compound, system, theory, remark, Ga 2p3/2 core-level shift with respect to the substrate line [eV]
pristine (010) facet of β-phase Ga₂O₃, "surface Ga atom (bonded to 4 O, and to Cl of the adsorbate; 0.3 Å below the adsorbate-free surface's top heavy atom) beside intact adsorbed MoO2Cl2, surface coverage 0.73 nm⁻²", HSE06 ΔSCF on r2SCAN+rVV10 geometries, "its lab check passed, but had no case like this; the surface is metastable, as it has a lower form; at best metastable, as a reacted form is lower", -0.01
clean (101̄0) surface of GaN, "surface Ga atom (bonded to 3 N, and to O of the adsorbate; 0.1 Å below the adsorbate-free surface's top heavy atom; one of 5 alike) beside reacted W(CO)6 (split into C6O5W (on Ga and N) and O (on Ga)), surface coverage 1.01 nm⁻²", PBEsol ΔSCF on r2SCAN+rVV10 geometries, "its lab check passed, but had no case like this; other products may be lower", 0.47
"InGaZnO₄ (amorphous, 6.9 surface OH per nm²)", "surface Ga atom (bonded to 4 O, and to O of the adsorbate; 2.3 Å below the adsorbate-free surface's top heavy atom) beside the adsorbed product of the step O-SnMe(NMe2)2* + H2O → O-SnMe(NMe2)(OH)* + HNMe2 (earlier: SnMe(NMe2)3 binds at O-H and loses NMe2 as HNMe2), surface coverage 0.86 nm⁻²", PBEsol ΔSCF on r2SCAN+rVV10 geometries, "its lab check passed, but had no case like this; one small patch, and a learned potential made the glass; the surface is metastable, as it has a lower form; the product may have lower forms", 0.49
clean (110) surface of In₀.₅Ga₀.₅As, "surface Ga atom (bonded to 3 As, and to N of the adsorbate; 0.5 Å below the adsorbate-free surface's top heavy atom) beside intact adsorbed pyridine, surface coverage 0.69 nm⁻²", PBEsol ΔSCF on r2SCAN+rVV10 geometries, "its lab check passed, but had no case like this; the alloy is an ordered stand-in", 0.04